DFT results

Formula & Symmetry & System & Functional & Remark & Result \\
\hline
a-In-Zn-O (cation ratio In:Zn = 5:1) & - & H atom (of a hydroxyl; nearest O at 1.014 and 1.53 Å; its O has In at 2.13 Å (which has 6 O), In at 2.42 Å (5 O), In at 2.50 Å (6 O), In at 2.62 Å (5 O)) at interstitial H (charge -1; as a hydroxyl; nearest metals In at 2.5 Å, In at 2.6 Å, In at 2.6 Å, In at 2.7 Å and In at 3.0 Å) & HSE06 on r²SCAN geometries & such values missed their lab check, which had only other elements; a learned potential made the glass; it may ionize in a larger cell; metals trap two of the electrons, and in HSE06 such forms are almost never as stable as charge +1; includes a lasting rearrangement of the glass & NQCC C_Q for ²H 0.157 MHz; η (EFG) 0.03 \\
Rh & #225 & free-standing 0.76 nm thick (100) film, 4-atomic-layer slab, ordered Cl adsorption on the top side at a coverage of 6.9 × 10¹⁴ atoms/cm² & DFT-r2SCAN & - & geometry-optimised interlayer separation (layers 1 and 2 from the top) 1.885 angstrom; geometry-optimised interlayer separation (layers 2 and 3 from the top) 1.903 angstrom; geometry-optimised interlayer separation (layers 3 and 4 from the top) 1.829 angstrom \\